Calculated properties

Formula & Symmetry & Functional & Remark & Formation energy [eV per atom] \\
\hline
Pb4CdSe2Te3 & I4mm & DFT-HSE06 & - & -0.48 \\
CFN & I4mm & r2SCAN+D4 & doubtful: it includes the strain energy of another functional's geometry & -0.07 \\
mercury beryllium telluride (Hg$_3$Be$_2$Te$_5$) & R-3m & DFT-PBEsol & - & 0.02 \\
CuSiSbS & R3m & DFT (LDA) & - & -0.21 \\